Computed values

MoCo$_{5}$Al$_{2}$ (R$\bar{3}$m) | MACE-MPA-0 (machine-learned potential) | volume: 12 Å³/atom
Lu2SSe2 (Imm2) | HSE | volume: 27 Å³/atom
InAlO$_{3}$ (R3c), (0001) biaxial strain, ε = -1% | r²SCAN | volume: 10 Å³/atom
CdMnGe (P4/nmm) | r2SCAN+rVV10 | volume: 18 Å³/atom
KBiSSe (R3m), R3m-ordered, unlike-pair fraction 50% | r²SCAN | volume: 29 Å³/atom
Ba$_{4}$Pt (Pm$\bar{3}$m), (001) biaxial strain, ε = +0.75% | r²SCAN | volume: 52 Å³/atom
Hf$_{2}$NbGeO$_{8}$ (Cmmm) | GGA-PBEsol | volume: 12 Å³/atom
Sr$_{2}$ZrPbO$_{6}$ (C2/m) | GGA-PBEsol | volume: 14 Å³/atom
ZrMoCN (R3m), pressurized to 3 GPa | r²SCAN | volume: 11 Å³/atom
NaLi2Rh3O6 (R-3) | HSE | volume: 10 Å³/atom
tetragonal Mg₂LiAlSe₄ (I4̄2m) | PBE0 | volume: 25 Å³/atom
Ru$_{3}$CuZn$_{4}$ (Cmcm) | GGA-PBEsol | volume: 13 Å³/atom